Computed values

DFT-HSE06 gives an isolated sheet of indium sulfide an E_vac − E_VBM of 7.51 eV.

DFT-PBE gives the (10-10) surface of In3AlGa2P3As3 in P31m (6.2 Å film) an E_vac − E_VBM of 5.31 eV.

DFT-PBE gives a (001) film of Na3PS4 (about 14 Å thick (on the ordered crystal's own axes), with O for the outermost S) an E_vac − E_VBM of 4.85 eV.

PBE+D3(BJ) predicts that an isolated sheet of Sb2SeTe2 in No. 160 (2-layer stack) (remark: doubtful) has an E_vac − E_VBM of 5.26 eV.

HSE06@PBE predicts that the (11-20) surface of wurtzite GaP in P63mc (7.8 Å film) has an E_vac − E_VBM of 5.98 eV. As measured, GaP (F-43m) has an ionisation energy of 6.01 eV.

r2SCAN+rVV10 predicts that an isolated sheet of WMoS3Se in No. 6 (2-layer stack) (remark: doubtful) has an E_vac − E_VBM of 5.73 eV.

DFT-HSE06 gives an isolated sheet of rhombohedral antimony triiodide in No. 148 (2-layer stack) an E_vac − E_VBM of 6.49 eV.

HSE06@PBE predicts that the (11-20) KYS2 surface in No. 166 (slab thickness = 6.1 Å) has an E_vac − E_VBM of 4.96 eV.

DFT-PBEsol predicts that the (010) Ga4AlAs4Sb surface in No. 8 (slab thickness = 4.1 Å) has an E_vac − E_VBM of 5.22 eV.

DFT (LDA) predicts that the (10-10) wurtzite magnesium telluride surface (slab thickness = 4.0 Å) has an E_vac − E_VBM of 6.01 eV.

DFT-PBEsol gives the (11-20) SnGeSeTe surface in No. 160 (slab thickness = 4.2 Å) an E_vac − E_VBM of 4.70 eV.

revPBE gives the (110) tetragonal silver indium sulfide surface (slab thickness = 8.4 Å) an E_vac − E_VBM of 5.75 eV.

DFT (LDA) gives a film with its surfaces parallel to the (001) planes of Al2Si2O7 (thickness ≈ 9 Å, indices referred to the ordered cell, In substituted for the outermost Al) an E_vac − E_VBM of 5.36 eV.

DFT-PBE predicts that the (110) surface of stishovite (SiO2) in P42/mnm (8.9 Å film) has an E_vac − E_VBM of 7.59 eV. Measurements on SiO2 (amorphous) find an ionisation energy of 9.4 eV.

DFT-r2SCAN predicts that an isolated sheet of Zn2PBr (remark: doubtful) has an E_vac − E_VBM of 4.40 eV.

DFT-PBEsol gives the (11-20) surface of wurtzite ZnTe in P63mc (8.6 Å film) an E_vac − E_VBM of 5.36 eV. In experiments on ZnTe (F-43m), the ionisation energy is 5.79 eV.

DFT (LDA) gives the (010) HZO surface in No. 7 (slab thickness = 15.0 Å) an E_vac − E_VBM of 7.39 eV.

DFT-PBEsol gives an isolated sheet of Bi2AsSbSe3Te3 (remark: doubtful) an E_vac − E_VBM of 5.55 eV.

DFT-r2SCAN gives the (10-10) Mg2CdZn3O6 surface in No. 157 (slab thickness = 9.9 Å) an E_vac − E_VBM of 5.93 eV.

rSCAN gives the (11-20) surface of B2NP in R3m (8.6 Å film) an E_vac − E_VBM of 5.07 eV.

r2SCAN+rVV10 gives an isolated sheet of boron nitride in No. 187 (3-layer stack) an E_vac − E_VBM of 6.02 eV.

optB88-vdW predicts that the (001) gallium niobate surface in No. 12 (slab thickness = 12.6 Å) has an E_vac − E_VBM of 7.25 eV.

r2SCAN+SOC gives the (100) LaSH surface in No. 129 (slab thickness = 16.3 Å) an E_vac − E_VBM of 3.87 eV.

DFT-PBEsol predicts that the (110) surface of SnSiO4 in C2221 (10.2 Å film) has an E_vac − E_VBM of 8.39 eV.